With PBEsol, we obtain for the (100) surface of V2WCr3 [Cmmm] (8.3 Å film) a work function φ of 4.85 eV.
With vdW-DF3-opt2, we obtain for a titanium diselenide(0 0 1) slab [Fd-3m] (slab thickness = 7.5 Å) a work function φ of 5.57 eV.
With GAM, we obtain for the (0001) surface of CrPd3Cu3 [P63/m] (11.0 Å film) (remark: not the ground state) a work function φ of 4.66 eV.
With r2SCAN+SOC, we obtain for the (11-20) surface of Nb3WC4 [R-3m] (4.7 Å film) a work function φ of 4.16 eV.
With r2SCAN+rVV10, we obtain for a LaCuNiGe2(1 0 0) slab [P4/nmm] (slab thickness = 4.2 Å) a work function φ of 3.03 eV.
With r2SCAN+SOC, we obtain for the (010) surface of Ir2Rh3 [P21/m] (5.7 Å film) a work function φ of 5.14 eV.
Calculations on a (10-11) slab of MgPd6Ga8 (~12 Å thick, indexed on the ordered crystal's axes) with LDA yield a work function φ of 4.59 eV.
With PBEsol, we obtain for the (001) surface of Ti2TaW2Mo4 [C2/m] (6.7 Å film) a work function φ of 4.65 eV.
Calculations on an Y8Ti(1 0 0) slab [I4/mmm] (slab thickness = 10.4 Å) with HSE06 yield a work function φ of 3.10 eV.
Calculations on the (111) surface of Cu3Sn [Pm-3m] (6.6 Å film) with r2SCAN (remark: doubtful) yield a work function φ of 4.59 eV.
With PBEsol, we obtain for a Mg6PtAg2(10-10) slab [P-3m1] (slab thickness = 16.2 Å) (remark: doubtful: the cells may differ in a second way, such as a distortion that only some of them made, so their differences needn't come from the stated change) a work function φ of 3.69 eV.
With BLYP, we obtain for an AgCu8(0001) slab [R-3] (slab thickness = 12.5 Å) a work function φ of 4.29 eV.